Computed values

Crystal	Symmetry	Case	Theory	Remark	Density of states within about 0.4 eV of the Fermi energy [states/eV per atom]
In₃Al	Pm3̄m	-	DFT-r2SCAN	doubtful	0.471
Sn₄As₃	R3̄m	neutral vacant tin site (Va_Sn) (6-fold site), 28-atom host supercell	DFT (LDA)	-	0.355
A15 OsMo₃	Pm3̄n	neutral osmium-on-molybdenum antisite defect (Os_Mo), 32-atom host supercell	DFT-r2SCAN	-	0.914
AlNbHfC	P3̄m1	nitrogen substituting for carbon (N_C) (next to 6 Hf), 1 out of 8	DFT-PBEsol	-	0.336
Ti₂SiGe	C2/m	-	DFT-PBEsol	-	0.636
AlTi₂C MAX phase	-	neutral vacant titanium site (Va_Ti), 32-atom host supercell	DFT-r2SCAN	-	0.504
HfTe₂	P3̄m1	titanium substituting for hafnium (Ti_Hf), 1 out of 9	vdW-DF2	-	0.305
VCrAs2	Pmc21	P substituting for As (next to 2 As, 2 Cr and 4 V), 6.25% P	DFT-r2SCAN	-	0.739
V₃B₂	P4/mbm	titanium substituting for vanadium (Ti_V) (6-fold site), 1 out of 18	DFT-r2SCAN	-	0.408
NbTiB₄	P3̄m1	neutral niobium-on-titanium antisite defect (Nb_Ti), 54-atom host supercell	DFT-r2SCAN	-	0.254
ZnNiCaP₂	I4̄m2	silver substituting for nickel (Ag_Ni), 1 out of 5	DFT-PBEsol	-	0.388
Ni₂Th	Fd3̄m	neutral boron in an interstitial position (Bᵢ), 24-atom host supercell	DFT (LDA)	-	0.941